DFT results

r2SCAN predicts that CsCl-type RhAl(110) roughened by a two-layer-high mound of about one monolayer of its own atoms (100 Å² surface cell) (remark: not checked against measurements; a wider cell would probably scatter more) has a fraction of reflected electrons with conserved in-plane wavevector of 0.67 and an interband reflection fraction for electrons of 0.24.